Task: estimate the r²SCAN result for Al on a Hf site at the (100) twin boundary of monoclinic HfO₂ (substituting for Hf 1.1 Å from the boundary plane, charge -1, one solute atom per 1.10 nm²) (remark: not checked against measurements; no finite-size charge correction).
Answer: E_seg vs. substitutional solute in bulk HfO₂ (E_seg < 0: segregation favored) -0.06 eV